Relaxed structures from a DFT study of a Si dangling bond (backed by two C and one O) near the interface of SiO2 on 3C-SiC(001)

They can include metastable forms and reference structures, such as a clean host or a free molecule. Learned potentials proposed many of the starting structures, and made any amorphous part.

A reaction's end (C78H5O73Si115, charge +1), relaxed in r2SCAN:
271
Lattice="11.1075 0 0 0 11.1075 0 -0.1106 0.0159 25.7535" pbc="T T T"
O 9.475 7.994 0.01
O 4.954 9.202 0.013
Si 0.576 4.375 0.49
Si 3.505 5.711 0.479
Si 7.903 4.891 0.552
Si 5.776 7.926 0.592
Si 8.614 9.249 0.592
Si 6.675 1.006 0.748
Si 2.721 1.569 0.657
Si 10.996 0.106 0.81
Si 9.393 2.44 0.814
Si 5.167 3.364 0.822
Si 10.242 6.853 0.827
Si 1.498 8.866 0.751
Si 4.2 10.297 0.89
C 2.077 5.062 1.56
C 4.609 6.843 1.605
C 6.481 4.301 1.734
C 7.206 8.565 1.665
C 1.274 0.942 1.758
C 8.051 1.684 1.848
C 3.831 2.529 1.818
C 10.65 3.429 1.768
C 8.931 5.938 1.765
C 0.411 7.76 1.807
C 9.715 10.263 1.776
C 5.511 0.049 1.873
C 2.879 9.452 1.863
Si 2.927 3.841 2.79
Si 5.535 5.589 2.757
Si 1.278 6.404 2.771
Si 8.04 7.252 2.792
Si 3.762 8.099 2.807
Si 6.386 9.837 2.849
Si 8.886 0.408 2.895
Si 4.665 1.302 2.945
Si 0.423 2.194 2.856
Si 7.258 3.017 2.892
Si 9.795 4.694 2.87
Si 10.607 9.001 2.883
Si 2.076 10.748 2.913
C 10.219 1.3 3.933
C 4.233 4.724 3.87
C -0.015 5.57 3.913
C 6.773 6.434 3.91
C 2.523 7.241 3.917
C 9.323 8.113 3.925
C 5.073 8.963 3.906
C 3.368 0.457 4.003
C 5.954 2.175 3.983
C 1.681 3.029 3.957
C 8.525 3.862 3.979
C 0.784 9.867 3.964
C 7.634 10.667 3.987
Si 11.054 0.031 5.042
Si 6.793 0.866 5.049
Si 9.37 2.573 5.038
Si 5.079 3.458 5.016
Si 0.822 4.299 5.026
Si 7.642 5.155 5.015
Si 3.384 5.985 4.998
Si 10.211 6.846 5
Si 5.926 7.702 5.009
Si 1.661 8.551 5.002
Si 8.491 9.392 5.04
Si 4.229 10.252 5.027
Si 2.521 1.747 5.054
C 5.506 0.007 6.133
C 1.235 0.882 6.135
C 8.084 1.718 6.126
C 3.807 2.597 6.133
C 10.649 3.438 6.131
C 6.361 4.305 6.111
C 2.103 5.147 6.118
C 8.928 6.003 6.114
C 4.648 6.851 6.106
C 0.381 7.705 6.101
C 7.205 8.548 6.128
C 2.939 9.407 6.113
C 9.779 10.262 6.12
Si 8.934 0.433 7.204
Si 4.656 1.3 7.212
Si 0.384 2.151 7.218
Si 7.22 3.01 7.188
Si 2.951 3.871 7.208
Si 9.776 4.716 7.199
Si 5.504 5.579 7.191
Si 1.24 6.43 7.187
Si 8.069 7.279 7.206
Si 3.794 8.133 7.192
Si 10.645 8.991 7.193
Si 6.366 9.836 7.216
Si 2.088 10.701 7.206
C 3.362 0.45 8.318
C 10.211 1.28 8.303
C 5.951 2.158 8.29
C 1.672 3.009 8.311
C 8.497 3.852 8.293
C 4.228 4.731 8.294
C 11.068 5.579 8.297
C 6.777 6.419 8.294
C 2.504 7.295 8.291
C 9.367 8.147 8.294
C 5.067 8.986 8.304
C 0.806 9.847 8.303
C 7.667 10.689 8.303
Si 11.061 0.01 9.409
Si 6.82 0.872 9.368
Si 2.52 1.739 9.415
Si 9.349 2.553 9.373
Si 5.096 3.447 9.365
Si 0.793 4.271 9.365
Si 7.627 5.13 9.365
Si 3.367 6.021 9.353
Si 10.193 6.862 9.36
Si 5.927 7.704 9.375
Si 1.661 8.579 9.382
Si 8.534 9.425 9.403
Si 4.216 10.27 9.393
C 5.531 0.028 10.43
C 8.923 5.986 10.425
C 7.242 8.544 10.436
C 1.211 0.875 10.504
C 8.102 1.699 10.494
C 3.83 2.632 10.476
C 10.625 3.407 10.46
C 6.361 4.273 10.485
C 2.092 5.173 10.461
C 4.612 6.854 10.474
C 0.378 7.762 10.509
C 2.905 9.412 10.518
C 9.818 10.269 10.562
Si 1.028 6.327 11.389
Si 4.707 1.323 11.509
Si 9.72 4.671 11.487
Si 5.492 5.583 11.538
Si 8.093 7.258 11.514
Si 6.391 9.838 11.473
Si 0.37 2.159 11.597
Si 7.241 2.966 11.566
Si 2.976 3.931 11.568
Si 3.78 8.132 11.584
Si 2.072 10.733 11.603
Si 8.956 0.451 11.658
Si 10.661 9.011 11.718
C 3.418 0.505 12.547
C 5.105 9.007 12.544
C 1.715 3.039 12.575
C 8.48 3.856 12.635
C 10.987 5.535 12.556
C 6.79 6.432 12.556
C 7.644 10.629 12.619
C 5.997 2.111 12.688
C 4.228 4.795 12.725
C 9.358 8.058 12.707
C 10.193 1.359 12.852
C 0.83 9.928 12.881
H 1.723 6.786 13.011
C 2.649 7.399 13.074
Si 4.287 10.336 13.549
Si 2.686 1.838 13.623
Si 0.808 4.281 13.588
Si 7.517 5.098 13.637
Si 6.034 7.777 13.581
Si 6.68 0.654 13.723
Si 5.113 3.439 13.681
Si 9.97 6.604 13.733
Si 8.4 9.306 13.739
Si 9.443 2.827 13.877
Si 0.198 0.305 13.99
Si 3.746 6.14 14.034
Si 1.916 8.898 14.041
O 3.879 2.639 14.446
O 6.309 4.297 14.447
H 1.726 4.987 14.445
O 5.388 11.078 14.433
O 1.555 1.094 14.497
O 10.769 3.568 14.46
O 8.69 5.871 14.461
O 5.006 7.028 14.547
O 7.15 8.535 14.476
O 3.232 9.682 14.551
H 9.286 9.797 14.778
O 7.61 0.667 15.034
O 10.993 6.726 14.957
O 8.594 2.849 15.282
O 10.662 0.083 15.473
O 3.292 5.667 15.503
O 1.244 8.708 15.49
Si 7.911 1.705 16.225
Si 0.454 7.528 16.234
Si 10.549 0.749 16.96
O 6.562 2.064 17.02
O 0.186 2.178 16.99
O 2.061 4.042 16.969
Si 2.641 5.541 16.976
H 5.859 9.58 17.005
O 1.422 6.6 17.114
O 10.377 8.109 17.109
O 8.978 1.053 17.223
Si 1.153 3.086 17.895
O 5.654 4.25 17.966
O 5.909 9.556 17.963
O -0.034 10.878 18.125
O 3.651 5.846 18.192
O 6.047 6.896 18.206
Si 6.055 2.747 18.409
O 8.214 8.306 18.417
O 2.137 2.032 18.62
Si 9.727 7.835 18.566
Si 5.188 5.622 18.679
Si 6.636 8.319 18.707
O 0.315 4.06 18.88
O 9.789 6.241 18.861
O 4.778 1.991 19.106
O 7.35 2.803 19.375
O 10.536 8.781 19.626
Si 10.609 10.417 19.615
Si 3.281 2.149 19.749
Si 10.514 5.085 19.738
O 9.103 10.938 19.86
O 3.146 3.638 20.342
O 5.433 5.455 20.263
O 6.434 8.532 20.302
O 9.412 4.153 20.466
O 0.446 0.013 20.723
Si 8.143 3.183 20.738
O 0.324 5.954 20.749
O 2.028 8.231 20.87
O 6.665 11.105 20.866
O 2.841 1.157 20.953
O 4.297 9.74 21.116
Si 8.252 0.246 21.16
Si 5.899 9.717 21.27
O 2.845 5.894 21.436
Si 1.503 6.788 21.444
O 8.57 1.803 21.469
O 7.135 3.957 21.711
Si 5.893 4.966 21.734
Si 1.575 0.523 21.773
Si 3.164 4.363 21.78
Si 3.01 9.115 21.855
O 4.635 4.215 22.417
O 8.713 10.379 22.395
O 2.15 10.319 22.507
O 6.317 6.229 22.607
O 2.063 3.822 22.804
O 6.32 9.479 22.826
O 0.982 1.525 22.926
O 1.113 7.027 23.012
O 3.475 8.145 23.069
O 8.205 7.803 23.329
Si 7.861 9.391 23.363
Si 1.435 2.794 23.856
Si 7.117 6.731 23.89
Si 2.381 7.358 23.966
O 2.946 6.061 24.704
O 0.374 3.565 24.815
O 7.733 5.592 24.836
O 6.055 7.345 24.921
O 8.084 9.876 24.892
O 2.471 2.405 25.028
O 2.024 8.239 25.224
H 7.059 0.246 25.404
O 3.336 0.289 25.745
O 10.061 1.269 25.737
O 5.774 2.227 25.712
O 8.513 3.562 25.706
O 4.353 4.517 25.717
O 10.893 5.77 25.69
O 0.534 10.069 25.746

A reaction's end (C78H5O73Si115, charge +1), relaxed in r2SCAN:
271
Lattice="11.1075 0 0 0 11.1075 0 -0.1106 0.0159 25.7535" pbc="T T T"
O 9.516 7.977 0.018
Si 0.61 4.342 0.502
Si 7.957 4.88 0.546
Si 3.527 5.674 0.508
Si 5.824 7.889 0.565
Si 8.656 9.233 0.601
Si 6.704 0.989 0.738
Si 2.763 1.538 0.66
Si 1.533 8.839 0.712
Si 11.029 0.088 0.818
Si 9.424 2.418 0.813
Si 5.2 3.35 0.821
Si 10.283 6.827 0.827
Si 4.244 10.261 0.875
C 2.109 5.023 1.582
C 4.652 6.814 1.594
C 6.522 4.283 1.724
C 7.243 8.534 1.657
C 1.314 0.917 1.759
C 8.084 1.657 1.842
C 3.87 2.502 1.819
C 10.681 3.4 1.774
C 8.976 5.913 1.77
C 0.46 7.732 1.794
C 2.917 9.413 1.836
C 9.755 10.239 1.783
C 5.55 0.016 1.862
Si 2.964 3.807 2.802
Si 5.577 5.563 2.755
Si 1.316 6.374 2.774
Si 8.081 7.225 2.791
Si 3.802 8.069 2.797
Si 6.423 9.806 2.843
Si 8.922 0.383 2.896
Si 4.704 1.27 2.94
Si 0.46 2.165 2.86
Si 7.296 2.993 2.887
Si 9.833 4.668 2.875
Si 10.653 8.972 2.879
Si 2.116 10.711 2.902
C 10.257 1.271 3.934
C 4.275 4.695 3.87
C 0.024 5.543 3.915
C 6.814 6.406 3.909
C 2.566 7.211 3.912
C 9.367 8.084 3.921
C 5.112 8.931 3.901
C 3.407 0.421 3.995
C 5.994 2.146 3.978
C 1.718 2.996 3.963
C 8.562 3.833 3.979
C 0.828 9.836 3.96
C 7.671 10.636 3.983
Si 6.833 0.836 5.045
Si 9.411 2.546 5.039
Si 5.119 3.429 5.016
Si 0.862 4.272 5.03
Si 7.683 5.127 5.018
Si 3.425 5.956 4.999
Si 10.251 6.817 5.003
Si 5.967 7.672 5.01
Si 1.702 8.518 5
Si 8.533 9.361 5.038
Si 4.267 10.217 5.022
Si -0.013 11.108 5.041
Si 2.558 1.711 5.054
C 1.273 0.85 6.137
C 8.125 1.687 6.122
C 3.846 2.566 6.129
C 10.689 3.412 6.131
C 6.402 4.275 6.113
C 2.144 5.12 6.118
C 8.97 5.973 6.116
C 4.69 6.819 6.109
C 0.421 7.675 6.101
C 7.25 8.514 6.128
C 2.979 9.37 6.109
C 9.82 10.23 6.12
C 5.546 11.08 6.125
Si 8.974 0.403 7.202
Si 4.697 1.265 7.201
Si 0.424 2.128 7.222
Si 7.266 2.979 7.185
Si 2.988 3.841 7.209
Si 9.826 4.692 7.207
Si 5.545 5.547 7.197
Si 1.279 6.403 7.194
Si 8.118 7.247 7.215
Si 3.831 8.097 7.197
Si 10.683 8.955 7.197
Si 6.407 9.803 7.21
Si 2.123 10.658 7.2
C 3.401 0.405 8.295
C 10.248 1.254 8.302
C 5.997 2.117 8.279
C 1.708 2.993 8.315
C 8.545 3.822 8.291
C 4.265 4.698 8.298
C 0.003 5.558 8.306
C 6.825 6.386 8.301
C 2.542 7.264 8.299
C 9.417 8.109 8.308
C 5.111 8.951 8.301
C 0.842 9.81 8.306
C 7.706 10.653 8.297
Si 5.139 3.401 9.348
Si 6.863 0.835 9.361
Si 2.552 1.691 9.376
Si 9.396 2.531 9.378
Si 0.846 4.278 9.395
Si 7.688 5.098 9.369
Si 3.391 5.983 9.369
Si 10.27 6.841 9.405
Si 5.972 7.672 9.376
Si 1.687 8.54 9.401
Si 8.571 9.388 9.398
Si 4.257 10.237 9.38
Si -0.019 11.083 9.402
C 3.87 2.541 10.426
C 8.975 5.962 10.445
C 7.289 8.506 10.447
C 5.577 11.088 10.425
C 1.242 0.853 10.481
C 8.142 1.662 10.49
C 10.668 3.394 10.466
C 6.413 4.226 10.466
C 2.124 5.166 10.501
C 4.651 6.829 10.469
C 2.945 9.398 10.508
C 0.439 7.718 10.56
C 9.836 10.239 10.556
Si 4.745 1.261 11.498
Si 2.991 3.822 11.467
Si 9.802 4.673 11.513
Si 5.543 5.541 11.492
Si 8.139 7.221 11.536
Si 6.439 9.799 11.476
Si 0.4 2.136 11.581
Si 7.29 2.925 11.559
Si 3.819 8.12 11.562
Si 2.093 10.723 11.575
Si 8.984 0.416 11.661
Si 1.25 6.424 11.653
Si 10.677 8.98 11.699
C 4.334 4.562 12.531
C 5.144 8.967 12.536
C 3.446 0.455 12.552
C 1.756 2.991 12.561
C 8.519 3.842 12.616
C -0.048 5.512 12.625
C 6.801 6.386 12.564
C 7.681 10.583 12.647
C 6.051 2.029 12.684
C 9.408 8.014 12.748
C 10.212 1.352 12.835
C 0.799 9.982 12.833
C 2.486 7.377 12.875
H 3.743 5.157 13.259
Si 4.288 10.261 13.54
Si 2.721 1.801 13.613
Si 0.873 4.236 13.611
Si 7.541 5.053 13.631
Si 6.055 7.732 13.565
Si 6.692 0.584 13.749
Si 5.173 3.34 13.651
Si 9.478 2.819 13.843
Si 10.022 6.538 13.796
Si 8.433 9.254 13.762
Si 1.787 8.897 13.911
Si 0.197 0.344 14.002
Si 3.43 6.742 14.301
O 3.91 2.614 14.442
O 6.307 4.264 14.422
O 5.382 10.995 14.447
O 1.6 1.058 14.506
O 10.825 3.496 14.463
H 1.865 4.827 14.496
O 8.697 5.825 14.473
O 7.167 8.474 14.478
O 3.21 9.49 14.47
O 4.961 7.04 14.558
H 9.289 9.781 14.816
O 7.567 0.661 15.097
O 10.959 6.625 15.114
O 8.581 2.865 15.214
O 1.09 8.739 15.363
O 10.633 0.228 15.495
O 2.914 6.259 15.694
Si 7.869 1.789 16.203
Si 0.293 7.666 16.262
O 6.498 2.232 16.925
Si 10.518 0.904 16.982
O 10.149 8.308 16.991
O 0.204 2.31 17.059
O 1.82 4.398 17.078
H 5.661 9.828 17.095
O 8.946 1.224 17.245
Si 2.391 5.89 17.201
O 1.202 6.965 17.408
Si 0.964 3.37 18
O 5.429 4.325 18.044
O 5.567 9.6 18.022
O 5.985 6.958 18.152
O 8.013 8.587 18.245
O 11.011 11.024 18.156
Si 5.89 2.795 18.331
O 3.532 6.067 18.299
Si 9.492 8.022 18.451
Si 5.078 5.753 18.715
Si 6.472 8.424 18.663
O 9.462 6.43 18.774
O 4.61 1.918 18.862
O 2 2.535 18.89
O -0.049 4.261 18.892
O 7.149 2.801 19.339
O 10.339 8.892 19.54
Si 10.482 10.518 19.611
Si 10.13 5.295 19.73
Si 3.28 2.163 19.791
O 8.997 11.09 19.869
O 5.324 5.715 20.299
O 6.402 8.559 20.277
O 8.997 4.383 20.453
Si 7.845 3.264 20.727
O 3.687 3.41 20.711
O 2.75 1.019 20.808
O 11.005 6.18 20.766
O 0.327 11.096 20.776
O 6.563 0.023 20.909
O 1.927 8.153 20.858
O 2.396 5.61 21.017
O 4.257 9.653 21.138
Si 8.141 0.355 21.181
Si 5.861 9.701 21.296
Si 1.285 6.728 21.369
O 8.392 1.931 21.468
Si 1.537 0.456 21.749
O 6.691 3.874 21.662
Si 3.122 4.424 21.821
Si 5.777 5.192 21.761
Si 2.947 9.017 21.825
O 8.658 10.515 22.416
O 6.631 6.297 22.514
O 2.106 10.238 22.472
O 4.435 4.915 22.611
O 2.066 3.802 22.836
O 6.34 9.444 22.834
O 1.031 1.487 22.92
O 1.104 6.851 22.985
O 3.432 7.99 22.987
O 8.334 7.893 23.358
Si 7.888 9.453 23.376
Si 1.458 2.749 23.871
Si 7.275 6.774 23.889
Si 2.339 7.271 23.945
O 0.397 3.514 24.836
O 7.858 5.616 24.836
O 2.875 6.026 24.773
O 6.135 7.319 24.889
O 8.125 9.897 24.917
O 2.509 2.37 25.029
O 1.989 8.268 25.116
H 7.068 0.253 25.373
O 3.379 0.261 25.739
O 10.092 1.246 25.738
O 5.801 2.214 25.708
O 8.545 3.54 25.7
O 4.379 4.499 25.713
O 10.932 5.738 25.692
O 4.881 9.179 25.743
O 0.56 10.058 25.746

A reaction's end (C78H5O73Si115, charge +1), relaxed in r2SCAN:
271
Lattice="11.1075 0 0 0 11.1075 0 -0.1106 0.0159 25.7535" pbc="T T T"
O 9.5 7.982 0.019
Si 0.598 4.347 0.496
Si 7.935 4.881 0.545
Si 3.513 5.679 0.509
Si 5.808 7.894 0.554
Si 8.638 9.236 0.602
Si 6.689 0.994 0.738
Si 2.75 1.547 0.663
Si 1.521 8.845 0.708
Si 11.012 0.092 0.813
Si 9.407 2.422 0.811
Si 5.184 3.354 0.822
Si 10.266 6.83 0.825
Si 4.227 10.267 0.872
C 2.093 5.029 1.581
C 4.636 6.821 1.59
C 6.505 4.287 1.725
C 7.224 8.538 1.654
C 1.296 0.923 1.755
C 8.067 1.663 1.842
C 3.855 2.509 1.823
C 10.666 3.406 1.768
C 8.957 5.917 1.765
C 0.446 7.737 1.788
C 2.901 9.421 1.836
C 9.737 10.245 1.781
C 5.532 0.023 1.861
Si 2.946 3.814 2.802
Si 5.559 5.57 2.754
Si 1.3 6.381 2.773
Si 8.062 7.23 2.789
Si 3.785 8.077 2.796
Si 6.404 9.812 2.841
Si 8.904 0.389 2.895
Si 4.687 1.276 2.942
Si 0.441 2.171 2.857
Si 7.278 2.998 2.888
Si 9.815 4.673 2.872
Si 10.636 8.978 2.875
Si 2.098 10.719 2.901
C 10.237 1.279 3.933
C 4.255 4.704 3.869
C 0.005 5.55 3.912
C 6.795 6.413 3.908
C 2.547 7.22 3.911
C 9.348 8.091 3.917
C 5.092 8.94 3.901
C 3.387 0.429 3.995
C 5.975 2.153 3.978
C 1.697 3.004 3.961
C 8.544 3.84 3.977
C 0.809 9.844 3.959
C 7.651 10.644 3.982
Si 11.074 0.008 5.041
Si 6.812 0.844 5.046
Si 9.39 2.553 5.04
Si 5.099 3.437 5.015
Si 0.84 4.279 5.029
Si 7.663 5.134 5.016
Si 3.405 5.965 4.999
Si 10.232 6.824 5
Si 5.947 7.68 5.009
Si 1.683 8.528 5.002
Si 8.513 9.369 5.036
Si 4.247 10.227 5.024
Si 2.538 1.72 5.053
C 1.251 0.86 6.137
C 8.102 1.697 6.125
C 3.824 2.576 6.127
C 10.666 3.42 6.133
C 6.381 4.284 6.111
C 2.121 5.129 6.115
C 8.95 5.98 6.114
C 4.67 6.829 6.109
C 0.4 7.684 6.099
C 7.229 8.523 6.126
C 2.958 9.384 6.113
C 9.798 10.239 6.119
C 5.524 11.092 6.127
Si 8.95 0.411 7.203
Si 4.673 1.279 7.204
Si 0.402 2.137 7.223
Si 7.239 2.99 7.189
Si 2.965 3.851 7.206
Si 9.801 4.7 7.208
Si 5.525 5.556 7.195
Si 1.256 6.41 7.192
Si 8.098 7.255 7.21
Si 3.81 8.109 7.198
Si 10.66 8.965 7.196
Si 6.385 9.812 7.21
Si 2.102 10.675 7.207
C 3.379 0.432 8.307
C 10.223 1.264 8.305
C 5.967 2.134 8.286
C 1.684 3.003 8.316
C 8.517 3.833 8.298
C 4.241 4.708 8.292
C -0.021 5.563 8.306
C 6.806 6.395 8.298
C 2.518 7.274 8.295
C 9.393 8.115 8.303
C 5.09 8.965 8.3
C 0.818 9.822 8.306
C 7.682 10.663 8.298
Si 6.833 0.846 9.361
Si 2.533 1.724 9.397
Si 9.364 2.538 9.379
Si 5.107 3.423 9.357
Si 0.827 4.285 9.394
Si 7.656 5.111 9.377
Si 3.37 5.993 9.362
Si 10.247 6.849 9.401
Si 5.952 7.679 9.372
Si 1.662 8.549 9.398
Si 8.548 9.393 9.394
Si 4.233 10.252 9.381
Si 11.064 11.091 9.402
C 7.268 8.516 10.444
C 5.548 11.111 10.427
C 1.222 0.863 10.485
C 8.109 1.672 10.493
C 3.84 2.599 10.471
C 10.642 3.398 10.472
C 6.37 4.247 10.478
C 2.095 5.175 10.491
C 8.955 5.971 10.452
C 4.637 6.835 10.452
C 0.405 7.721 10.549
C 2.925 9.408 10.493
C 9.812 10.239 10.552
Si 4.717 1.29 11.505
Si 2.984 3.915 11.533
Si 9.761 4.67 11.509
Si 5.498 5.562 11.518
Si 8.112 7.233 11.542
Si 3.791 8.115 11.545
Si 6.404 9.807 11.47
Si 8.948 0.405 11.649
Si 0.362 2.122 11.573
Si 7.239 2.939 11.555
Si 1.256 6.447 11.631
Si 2.074 10.717 11.571
Si 10.664 8.982 11.702
C 3.42 0.468 12.539
C 5.116 8.977 12.518
C 1.735 3.01 12.582
C 8.475 3.842 12.611
C 11.048 5.528 12.638
C 6.782 6.403 12.56
C 7.642 10.592 12.639
C 5.998 2.079 12.701
C 4.221 4.761 12.694
C 10.182 1.313 12.83
C 2.516 7.301 12.811
C 9.383 8.021 12.761
C 0.816 9.94 12.82
Si 0.692 4.138 13.518
Si 4.26 10.263 13.526
Si 2.704 1.787 13.616
Si 7.504 5.069 13.63
Si 5.995 7.736 13.575
Si 6.649 0.596 13.744
Si 5.106 3.423 13.669
Si 9.363 2.747 13.813
Si 9.986 6.548 13.816
Si 1.859 8.785 13.849
Si 8.385 9.26 13.771
Si 3.626 6.169 13.857
Si 0.197 0.28 13.992
O 3.864 2.63 14.446
O 10.698 3.45 14.439
O 6.289 4.283 14.445
O 3.184 9.519 14.448
O 5.337 11.02 14.436
O 1.562 1.07 14.496
O 8.665 5.824 14.477
O 4.881 7.001 14.48
O 7.115 8.482 14.484
H 1.784 4.65 14.773
H 9.246 9.768 14.828
O 7.551 0.575 15.085
H 1.291 4.147 15.14
O 10.927 6.528 15.138
O 8.497 2.795 15.195
O 2.98 5.718 15.302
O 1.074 8.659 15.252
O 10.651 0.165 15.495
Si 7.854 1.689 16.201
Si 0.409 7.574 16.213
O 6.492 2.103 16.943
Si 2.603 5.709 16.91
Si 10.535 0.848 16.978
O 1.905 4.253 17.032
H 5.682 9.656 16.997
O 0.2 2.275 17.055
O 10.374 8.237 17.081
O 8.961 1.155 17.225
O 1.485 6.844 17.16
O 5.682 9.535 17.95
Si 1.018 3.291 18.002
O 3.758 5.958 17.975
O 5.643 4.25 18.1
O 6.181 6.898 18.137
O 8.149 8.575 18.219
O -0.07 10.994 18.168
Si 5.979 2.692 18.37
Si 9.612 7.988 18.485
Si 5.224 5.707 18.64
Si 6.603 8.392 18.624
O 9.543 6.392 18.788
O 4.667 1.877 18.911
O 2.035 2.407 18.862
O 0.063 4.241 18.894
O 7.267 2.631 19.339
O 10.397 8.877 19.604
Si 10.531 10.506 19.64
Si 10.206 5.246 19.733
Si 3.318 2.129 19.8
O 9.054 11.097 19.901
O 5.288 5.751 20.25
O 6.488 8.563 20.233
O 9.076 4.306 20.42
O 3.66 3.439 20.648
Si 7.905 3.212 20.712
O -0.067 6.142 20.789
O 0.392 11.099 20.783
O 2.818 1.02 20.863
O 1.942 8.163 20.857
O 6.601 11.117 20.902
O 2.436 5.642 21.022
O 4.299 9.607 21.099
Si 8.175 0.341 21.204
Si 5.904 9.677 21.259
Si 1.307 6.738 21.376
O 8.415 1.913 21.539
O 6.712 3.895 21.536
Si 5.788 5.201 21.693
Si 1.588 0.45 21.776
Si 3.137 4.427 21.8
Si 2.986 9.005 21.816
O 8.683 10.485 22.427
O 6.633 6.288 22.484
O 2.167 10.23 22.486
O 4.473 4.879 22.572
O 2.085 3.801 22.819
O 6.355 9.415 22.804
O 1.062 1.48 22.937
O 1.112 6.874 22.988
O 3.457 7.977 22.984
O 8.333 7.869 23.366
Si 7.892 9.429 23.375
Si 1.475 2.761 23.87
Si 7.251 6.764 23.877
Si 2.35 7.285 23.947
O 0.402 3.526 24.824
O 7.817 5.605 24.831
O 2.867 6.03 24.771
O 6.112 7.326 24.871
O 8.098 9.888 24.915
O 2.517 2.394 25.038
O 2.005 8.287 25.116
H 7.059 0.257 25.375
O 3.359 0.268 25.738
O 10.076 1.251 25.735
O 5.784 2.218 25.708
O 8.528 3.543 25.698
O 4.366 4.506 25.715
O 10.914 5.741 25.688
O 4.866 9.187 25.739
O 0.542 10.06 25.741
